Task: estimate the PET-OMAD-S+D3(BJ) (machine-learned potential) result for SnSiO4 (P2) (uniaxial [010] strain of -1.5%).
Answer: strain energy Es 0.197 meV per atom and uniaxial stress (+ tensile, − compressive) -0.334 GPa

Q: What does PET-OMat-S (machine-learned potential) give for γ′-Ni4N?
A: The V/N is 10.3 Å³ per atom.